{"compound": "Ti interstitial in a-HfO2", "system": "q = +3, EF = Eg/2 above the VBM, average of the lowest-energy sites of all cells", "method": "PBEsol on r2SCAN geometries", "remark": "not checked against measurements; a learned potential made the glass; the glass settled further in some cells; this method may prefer other sites", "heat of solution relative to bulk Ti [eV]": -2.48, "incorporation energy relative to an isolated Ti atom [eV]": -8.30}
{"compound": "m-hafnium dioxide", "system": "defect pair of a Ba atom occupying a Hf lattice site and a N atom occupying an O lattice site, charge +2, spin 1/2, on the O site with 3 Hf at a mean 2.08 Å, about C1 symmetry, nucleus: O with 1 N at 1.34 Å, 2 Hf at 2.11 to 2.53 Å and 1 Ba at 2.46 Å, 1.34 Å from the atom with the most spin", "method": "r2SCAN on HSE06 geometries", "remark": "in a test radical the isotropic part was over 25% off the all-electron value", "isotropic hyperfine parameter a for ¹⁷O [MHz]": -22.7, "anisotropic ¹⁷O hyperfine coupling constant b (A∥ = a + 2b) [MHz]": -26.1}
{"compound": "α-cristobalite SiO2(101) with a surface F concentration of 4.9 × 10¹⁴ atoms/cm²", "system": "etch step (*O)2SiF2 + ClF3(g) → (*O)SiF3 + *OClF2 (ClF3 breaking the Si-O back bond; once the site has reacted with 1 HF), supercell cross-section 1.63 nm²", "method": "HSE06-D3(BJ)//r2SCAN+rVV10 with a ωB97M-V cluster correction", "remark": "r2SCAN+rVV10 missed its lab check on barriers; a lower path may exist", "E(TS) − E(separated reactants) [eV]": 0.77, "backward barrier [eV]": 0.90}
{"compound": "WCl4(OH2) + O⁻ channel of DEA to gaseous WOCl4(OH2)", "method": "CCSD(T)//ωB97X-D3(BJ)", "remark": "not checked against measurements; some of this molecule's thresholds have a large triples correction", "0 K thermochemical threshold energy [eV]": 4.71}
{"compound": "amorphous Ga-Zn oxide (Ga:Zn = 2:1)", "system": "O atom (bonded to 2 Ga and 1 Zn; 3.83 Å from the defect) at interstitial H (charge -1; as a hydroxyl; nearest metals Ga at 2.4 Å, Ga at 2.4 Å, Ga at 2.7 Å, Zn at 2.8 Å and Ga at 3.1 Å)", "method": "LAK on r2SCAN geometries", "remark": "such values missed their lab check; a learned potential made the glass; metals trap two of the electrons; includes a lasting rearrangement of the glass", "¹⁷O NMR quadrupolar coupling parameter C_Q [MHz]": 4.40}
{"compound": "Ga-Zn-O in the amorphous phase (Ga:Zn at. ratio 5:1)", "system": "O atom (bonded to 3 Ga; 3.30 Å from the defect) at an O vacancy holding two H (charge +2; as one H on metal and a hydroxyl; the missing O was bonded to 3 Ga; nearest metals Ga at 1.8 Å, Ga at 1.8 Å, Ga at 2.5 Å, Ga at 3.3 Å and Ga at 3.4 Å)", "method": "DFT-r2SCAN", "remark": "such values missed their lab check; a learned potential made the glass", "¹⁷O NMR quadrupolar coupling parameter C_Q [MHz]": 6.48, "η (EFG)": 0.22}
{"compound": "amorphous indium gallium zinc oxide with an atomic ratio of In:Ga:Zn = 4:1:1", "system": "In atom (bonded to 5 O; 2.64 Å from the defect) at an O vacancy (charge +2; the missing O was bonded to 2 In and 1 Zn; nearest metals In at 2.3 Å, Zn at 2.4 Å, In at 2.6 Å, Zn at 2.9 Å and In at 3.1 Å)", "method": "DFT-r2SCAN", "remark": "not checked against measurements; a learned potential made the glass; without the cell's charged background, about 0.2 eV higher per unit of positive charge; with the core hole its sign may differ", "In 1s binding energy shift in the initial-state approximation, relative to the In mean in the pristine film [eV]": 0.11, "initial-state indium 1s core-electron binding energy minus that of the same atom without the defect [eV]": 0.48}
{"compound": "wurtzite aluminum nitride", "space_group": "P63mc", "system": "Cr atom occupying an Al lattice site, charge -1, spin 2, about C3v symmetry, nucleus: Al with 4 N at 1.86 to 1.91 Å, 3.08 Å from the atom with the most spin, mean of 3 alike", "method": "r2SCAN on HSE06 geometries", "remark": "the isotropic part lacks core polarization", "isotropic ²⁷Al HFCC [MHz]": 5.07, "axial part b of the aluminum-27 hyperfine interaction (A∥ = A_iso + 2b) [MHz]": 0.56}
{"compound": "substitutional Rh on one Si site 3.2 Å below the Si-terminated Mo3Si(110) surface", "method": "rev-vdW-DF2", "remark": "this method missed its lab check on pure metals", "energy to replace one silicon atom with rhodium using the elemental solids as reservoirs [eV]": 1.15}
{"compound": "W vacancy near the amorphous Al2O3/monolayer WSe2 interface", "system": "depth 3.2 Å in the WSe2 monolayer from interface 2, 6 Se neighbours", "method": "HSE06+D3(BJ)", "remark": "one site in one model; the carrier is trapped on other atoms nearby; this method missed its lab check", "Et − EV (0/-1, ML WSe2) [eV]": 0.51, "E_CBM(monolayer WSe2) − ε(0/-1) [eV]": 1.24, "thermodynamic charge-state transition energy (0/-1) measured from the valence band top of amorphous Al2O3 [eV]": 2.70, "EC − Et (0/-1, a-Al2O3) [eV]": 2.74}
{"compound": "substitutional Cl at an inner S site in a freestanding TiS3 monolayer", "method": "DFT-HSE06", "remark": "depends on the cell's size; such values missed their lab check", "(0/+) charge transition level above the VBM [eV]": 0.72, "(0/+) charge transition level below the CBM [eV]": 0.38, "CTL (+1/0) w.r.t. vacuum [eV]": -5.05}
{"compound": "the aqueous cleavage of the Ti-O bond of Ti(OSiH3)2(OH)-OSiH3 (a cluster model of a silicate of Ti) by HF2⁻", "system": "3 further explicit waters, etchant at 1 mol/L, a path on which the metal first binds the new group", "method": "ωB97M-V/SMD//B3LYP-D4", "remark": "this method missed its lab check; no saddle was found, so a constrained structure stands in for it; includes the metal's uptake of water; the metal may hold too few waters; forms with a further bridge, which can be much lower, were left out", "relative Gibbs energy of TS4 (Ti-O bond breaking, 25 °C, separated reactants set to zero) [kJ/mol]": -3.8}
{"compound": "orthorhombic NiSi (nickel monosilicide)", "space_group": "Pnma", "system": "F-O pair (F off-centre on a vacant Si site and O off-centre on a vacant Ni site), MnP type structure, 96-site supercell, 2.45 Å apart, on lattice sites 2.31 Å apart, sharing no host neighbours, F beside 3 Ni, O beside 2 Si", "method": "PBEsol on rescaled r2SCAN geometries", "remark": "not checked against measurements; may include binding to the vacancies beside the guests; the interaction reaches far, so further shells and periodic images may matter", "binding energy (positive for attraction) [eV]": 0.586}
{"compound": "SiO2/Al0.25Ga0.75N (polar faces)", "system": "added Si atom (bonded to 3 N at 1.89 to 1.95 Å; 0.5 Å into the Al0.25Ga0.75N from the interface at the metal face (0001) of Al0.25Ga0.75N) at a Ga dangling bond (backed by three N) with Si in place of the Ga (charge 0; 0.5 Å into the Al0.25Ga0.75N from the interface at the metal face (0001) of Al0.25Ga0.75N) in a stack", "method": "r2SCAN ΔSCF on HSE06 geometries", "remark": "atoms' shifts narrowly missed their lab check; one small model of the interface; the frozen core made Si's shifts 12% too large in test molecules; includes this model's interface dipole", "Si 2p chemical shift from the average binding energy in the bulk-like region of the amorphous SiO2 in the absence of the defect [eV]": -2.57}
{"compound": "interstitial H near the interface of SiO2 on Si(001) (model 2)", "system": "0.1 Å into the Si from interface 1, bonded to 2 Si at charge +1, bonded to 1 Si at charge -1", "method": "DFT-HSE06", "remark": "one site in one model; a metastable level; includes a wider rearrangement of the stack; its rebonding leaves an atom further out short of a bond; this method missed its lab check", "thermodynamic transition level ε(0/-1) relative to the Si valence band maximum [eV]": 0.67, "thermodynamic transition level (0/-1), energy below the conduction band minimum of Si [eV]": 0.46, "thermodynamic charge-state transition energy (0/-1) measured from the valence band top of amorphous SiO2 [eV]": 4.43, "EC − Et (0/-1, a-SiO2) [eV]": 3.04}
{"compound": "amorphous SiBCN with 8% H (modelled as Si28B24N54C8H10)", "system": "reaction Si-N + CH3OH → Si-OCH3 + H-N of one molecule with one Si-N bond, mean over 3 typical bonds", "method": "r2SCAN+rVV10", "remark": "barely checked against measurements; the glass is a bond-switching model; this glass's gap and easiest reactions may be those of defects; probably about 0.2 eV too low, to judge by coupled cluster on molecules; many such bonds gave no path; at some sites the attacked bond doesn't fully break", "energy of the activated complex relative to the free gas and the bare glass [eV]": 2.67, "reaction barrier measured from the molecule's most stable state beside the bond [eV]": 2.79}
{"compound": "β-silicon nitride", "system": "Tc atom occupying a Si lattice site, total spin moment of 1 μB in the -2 charge state and 0 μB in the -3 charge state, with a metastable structure in the -3 charge state", "method": "HISS", "remark": "one charge is never the lowest (negative U)", "ΔQ in the one-dimensional configuration coordinate diagram (-2/-3) [amu^½ Å]": 3.56, "maximum ionic displacement between the -2 and -3 charge states [Å]": 0.31}
{"compound": "diamond cubic silicon", "system": "defect pair of As at a substitutional site and Se at a substitutional site, charge 0, spin 1/2, about C3v symmetry, nucleus: As with 3 Si at 2.38 Å, part of the defect, 4.05 Å from the atom with the most spin", "method": "DFT-HSE06", "remark": "probably depends on the cell's size", "CQ(⁷⁵As) [MHz]": -99.8, "quadrupole asymmetry parameter": 0.00, "spin density integrated over the atom's Voronoi cell [electrons]": 0.007, "PAW-sphere s spin population of the atom [electrons]": 0.003, "Np↑ − Np↓ in the atom's PAW sphere [electrons]": -0.001}
{"compound": "trigonal V2N (divanadium nitride)", "space_group": "P-31m", "system": "Ag in an interstitial position", "method": "PBEsol on r2SCAN geometries", "remark": "not checked against measurements", "dissolution energy of Ag, referenced to bulk Ag [eV]": 6.93}
{"compound": "gas-phase dissociation BF3(thf) → BF2(thf) + F", "system": "thf: tetrahydrofuran", "method": "CCSD(T)//ωB97X-D3(BJ)", "remark": "not checked against measurements", "bond dissociation energy D_0 [eV]": 7.49}
{"compound": "gaseous AlCl3(CO)", "system": "name: carbonyltrichloroaluminium", "method": "binary-encounter-Bethe (BEB) theory on G0W0 levels//ωB97X-D3(BJ)", "remark": "not checked against measurements", "total electron-impact ionization cross section Q_ion(100 eV) [Å²]": 14.7, "total electron-impact ionization cross section Q_ion(200 eV) [Å²]": 11.4, "total electron-impact ionization cross section Q_ion(500 eV) [Å²]": 6.61, "total electron-impact ionization cross section Q_ion(1000 eV) [Å²]": 3.98}
{"compound": "clean (101) face of TiO2 in the anatase structure", "system": "F atom (bonded to B; one of 2 alike) of intact adsorbed BF3, surface concentration Γ = 0.86 nm⁻²", "method": "HSE06 ΔSCF on r2SCAN+rVV10 geometries", "remark": "not checked against measurements", "F 1s binding energy shift relative to F bonded to B in gas-phase BF3 [eV]": -3.89}
{"compound": "cubic TiN (titanium mononitride)", "space_group": "Fm-3m", "system": "isolated [111] nanowire with a diameter of 1.26 nm, made, 96 atoms per unit cell, composition Ti48N48", "method": "PBEsol on rescaled r2SCAN geometries", "maximum magnetic moment per atomic site [Bohr magnetons]": 0.17, "minimum local magnetic moment (negative if antiparallel to the largest) [Bohr magnetons]": -0.02, "sum of local magnetic moments per 96-atom cell [Bohr magnetons]": 2.53}
{"compound": "gaseous TiCl3(OMe)", "system": "name: trichloro(methoxo)titanium", "method": "binary-encounter-Bethe (BEB) theory on G0W0 levels//ωB97X-D3(BJ)", "remark": "not checked against measurements", "peak electron-impact TICS [Å²]": 18.1, "position of the maximum in the electron ionisation cross-section [eV]": 74}